{"formula": "Li2TlCoO4", "sg": "No. 121", "xc": "r2SCAN+U", "mean Bader basin volume (Li) [Å³]": 3.0, "mean Bader basin volume (Tl) [Å³]": 18.5, "mean Bader basin volume (Co) [Å³]": 9.5, "mean Bader basin volume (O) [Å³]": 15.0}